First-principles data

| Crystal | Symmetry | System | Method | Remark | Density of states N(E) averaged over approximately EF ± 0.4 eV [states/eV per atom] |
|---|---|---|---|---|---|
| Ba2CuGa7 | Cmm2 | Al substituting for Ga (site 2 of 5), 1 in 21 | HSE06 hybrid DFT | doubtful | 0.295 |
| Au3In3BiSb2 | P3m1, No. 156 | Ga substituting for Au (Ga(Au)) (next to 4 In and 4 Sb), 1 in 12 | r²SCAN-L | doubtful | 0.389 |
| PdGeTe | P213, No. 198 | neutral Pd antisite on the Ge site (Pd(Ge)), 24-atom cell | optB86b-vdW | - | 0.394 |
| Ta3W4Mo2 | P-3m1, No. 164 | neutral Ta antisite on the W site (Ta(W)) (next to 3 Mo, 4 Ta and 1 W), 36-atom cell | r²SCAN+rVV10+SOC | - | 0.525 |
| ScCoAl5 | P4/mmm, No. 123 | - | r2SCAN meta-GGA | - | 0.308 |
| TaPdNiTe3 | - | neutral Te vacancy (V(Te)) (next to 3 Pd and 1 Ta) in a sheet, 36-atom cell | DFT (PBEsol) | - | 0.432 |
| LaCuO3 | R-3c, No. 167 | - | BEEF-vdW | - | 0.307 |
| Ir3Rh2 | I4/mmm | neutral Ir vacancy (next to 8 Ir and 4 Rh), 25-atom cell | TPSS | - | 1.117 |